Computed values

Au1 Rb1 Te2 (space group P4/mbm, No. 127) by DFT-HSE06 => calculated smallest valence-to-conduction band separation at the same k-point 1.71 eV
Ba1 Ca1 Cl1 P1 (space group R3m, No. 160) by r²SCAN+rVV10 => calculated smallest valence-to-conduction band separation at the same k-point 1.64 eV